Simulation summary

We ran r2SCAN+rVV10 on the reaction Al(CF3COO)2* + F* → Al vacancy + AlF(CF3COO)2(g) at a top Al atom (originally bonded to 6 F) on six-coordinate site of α-AlF3(01-12) (1.92 nm² surface cell) (remark: not checked against measurements; a state may be metastable) and found that its desorption energy (E_des) of the etch product is 6.83 eV.
When the reaction Sc(HCOO)* + 2 F* → Sc vacancy + ScF2(HCOO)(g) at a top Sc atom (originally bonded to 6 F) on hexacoordinate site on the (100) face of ScF3 (1.62 nm² surface cell) is calculated with r2SCAN+rVV10 (remark: not checked against measurements; includes a rearrangement of the surface; the vacancy's form may be peculiar to r2SCAN+rVV10), the desorption energy (E_des) of the etch product is 4.94 eV.
We ran HSE06-D3(BJ)//r2SCAN+rVV10 on the reaction Zr(acnac)* + 3 F* → Zr vacancy + ZrF3(acnac)(g) (acnac = 4-iminopent-2-en-2-olate) at a top Zr atom (originally bonded to 6 F; already out on the surface, 6.4 Å from its lattice site) on fluorinated m-ZrO2(-111), F areal density 18.0 × 10¹⁴ cm⁻² (for a reconstructed variant of the surface, lateral cell area 1.33 nm²) (remark: not checked against measurements; includes a rearrangement of the surface; the surface has many rebuilt forms, and lower ones may exist; the surface is metastable, as it has a lower form) and found that its desorption energy (E_des) of the etch product is 3.30 eV.
We ran ωB97M-V//r2SCAN+rVV10 on the reaction Zr(CH3)4* → Zr vacancy + Zr(CH3)4(g) at a top Zr atom (originally bonded to 6 F) on amorphous ZrF4 (1.39 nm² surface cell) (remark: not checked against measurements; one site of one small amorphous model) and found that its desorption energy (E_des) of the etch product is 1.14 eV.